Computed values

compound & symmetry & system & method & remark & electron effective mass m* [m₀] & experimental value \\
\hline
NaSrRhF6 & No. 149 & - & r2SCAN meta-GGA & doubtful & 4.78 & - \\
CsLi$_2$I$_3$ (cesium lithium iodide) & P$\bar{4}$m2 & - & MN12-SX & - & 0.37 & - \\
ZnSrGe$_2$O$_6$ & R$\bar{3}$ & - & WC & - & 0.36 & - \\
ZnAu$_2$SiSe$_4$ & Pmn2$_1$ & [001] axis strained uniaxially by -1% & r2SCAN meta-GGA & - & 0.43 & - \\
intermetallic CsSrBi & P4/nmm & - & DFT-LDA & - & 0.16 & - \\
RbNa$_2$Tl$_3$I$_6$ (rubidium sodium thallium iodide) & C2/m & - & r2SCAN meta-GGA & - & 0.43 & - \\
AlP (aluminum phosphide) & F$\bar{4}$3m & in the AlAs lattice & SCAN & - & 0.34 & - \\
LuGaH4F2 & I4/mmm & - & DFT (PBEsol) & - & 0.34 & - \\
C$_{10}$H$_{18}$Br$_2$N$_4$S$_2$Sn & P$\bar{1}$ & [010] axis strained uniaxially by +2.4% & HISS & doubtful: the cells may differ in a second way, such as a distortion that only some of them made, so their differences needn't come from the stated change & 2.11 & - \\
SnSiGeO$_6$ & P1 & biaxially strained by +1.6% in the (010) plane & r2SCAN meta-GGA & - & 0.48 & - \\
MgAg$_2$ZrSe$_4$ (magnesium silver zirconium selenide) & I$\bar{4}$ & biaxially strained by +1.2% in the (001) plane & AM05 & - & 0.68 & - \\
ZnN$_6$ (zinc nitride) & C2 & - & r2SCAN meta-GGA & doubtful & 1.38 & - \\
N-Nb$_2$O$_5$ & - & biaxially strained by -1.2% in the (001) plane & r2SCAN meta-GGA & - & 0.72 & Nb2O5 (α): electron mass 4 m_e (oxygen-deficient, n-type, Seebeck effect) \\
YBiO4 & I41/amd & on the lattice of YVO4 & r2SCAN meta-GGA & - & 0.28 & - \\
YCa$_2$SbO$_6$ & Fm$\bar{3}$m & - & DFT (PBEsol) & - & 0.36 & - \\
Ca$_3$Sc$_3$Si$_2$TaO$_{14}$ & P321 & - & r2SCAN meta-GGA & doubtful & 4.78 & - \\
RbNa$_2$VO$_4$ (rubidium sodium vanadium oxide) & I$\bar{4}$2m & - & HSE06 hybrid DFT & - & 1.96 & - \\
HfGeO$_4$ & Cm & - & r2SCAN meta-GGA & doubtful: two programs disagree under PBEsol & 0.52 & - \\
LiNbO3-type TaLiO$_3$ & - & [1$\bar{1}$00] axis strained uniaxially by +1% & TASK & doubtful & 1.05 & - \\
Rb$_2$PdH$_6$ (rubidium palladium hydride) & Fm$\bar{3}$m & +1% (001) biaxial strain, out-of-plane dimension fixed & DFT (PBEsol) & doubtful & 0.72 & - \\
ordered Sn$_{0.2}$Si$_{0.8}$C & R3m & - & DFT (PBEsol) & - & 0.33 & - \\
ordered Ga$_{0.5}$Al$_{0.5}$N & Cm & biaxially strained by -0.8% in the (001) plane & r2SCAN meta-GGA & - & 0.26 & - \\
HgCu$_2$SiSeS$_2$Te & Cm & [001] axis strained uniaxially by +2% & DFT (PBEsol) & doubtful: the gap is so narrow that the bands may be inverted & 0.11 & - \\
S & Cmcm & - & r²SCAN+D3(BJ) & - & 0.31 & - \\